First-principles data

| compound | system | functional | remark | result |
|---|---|---|---|---|
| beta-Si3N4 (0001) with 6.0 OH and 6.0 NH groups per nm² | reaction N-H* + RuCp2 → N-Ru(C5H5)* + CpH (RuCp2 = bis(cyclopentadienyl)ruthenium), 1.50 nm² surface unit cell | rev-vdW-DF2//r2SCAN+rVV10 | not checked against measurements; a structure isn't fully relaxed; the slab has a lower form | reaction energy from the separated reactants to the adsorbed products 1.91 eV; ΔE_r for non-interacting reactants going to non-interacting products 2.21 eV; desorption energy E_des of the gas-phase product 0.30 eV |
| α-Al2O3 (0001) (hydroxylated, bridging OH: 15.3 nm⁻²) | intact adsorbed BF3, at a coverage of 0.73/nm² | r2SCAN on r2SCAN+rVV10 geometries | - | adsorbate-induced vacuum level shift relative to the adsorbate-free surface 0.88 eV |
| the gas-phase dissociative ionization e⁻ + Si(SiMe3)Cl3 → Si(SiMe3)Cl2⁺ + Cl + 2 e⁻ | - | B2GP-PLYP-D3(BJ)//ωB97X-D3(BJ) | not checked against measurements | 0 K thermochemical limit for the reaction 11.27 eV |
| Ir(CH2CHCH)(CO)3* → Ir(CO)3* + CH2CHCH* on Ir(111) | - | harmonic transition-state theory on rev-vdW-DF2 | this method missed its lab check on barriers | log10 of the forward rate coefficient in s⁻¹ at 200 °C 13.0; log10 of the forward rate coefficient in s⁻¹ at 300 °C 13.1; log10 of the forward rate coefficient in s⁻¹ at 400 °C 13.1; log10 of the reverse rate constant in s⁻¹ at 300 °C, per site at unit coverages 7.3 |